Computed values

Compound; Case; Theory; Remark; Integrated IR absorption intensity per cell, polarised along the surface normal [km/mol]
SiO2(101) (α-cristobalite, 4.9 single silanols/nm²); band of the O-H stretch of hydrogen-bonded OH bonded to Si (2 modes per cell) at the reacting site before the step Hf-O-H* + GaMe3 → Hf-O-GaMe2* + CH4 (earlier: HfCl4 binds at O-H and loses Cl as HCl, then H2O replaces the grafted group's Cl with OH, releasing HCl (three times)), 1.6 nm² cell; rev-vdW-DF2; not checked against measurements; 440